Simulation summary

Task: estimate the mBEEF result for In$_{4}$Al$_{4}$N$_{2}$AsP$_{5}$ (Imm2) (remark: doubtful: it includes the strain energy of another functional's geometry).
Answer: enthalpy of mixing ΔH$_{mix}$ from the Amm2 end members In$_{2}$Al$_{2}$NAs$_{3}$ and In$_{2}$Al$_{2}$NP$_{3}$ 4.377 meV atom⁻¹

Task: estimate the mBEEF result for In$_{4}$Al$_{4}$N$_{2}$As$_{3}$P$_{3}$ (Cm) (remark: doubtful: it includes the strain energy of another functional's geometry).
Answer: enthalpy of mixing ΔH$_{mix}$ from the Amm2 end members In$_{2}$Al$_{2}$NAs$_{3}$ and In$_{2}$Al$_{2}$NP$_{3}$ 7.201 meV atom⁻¹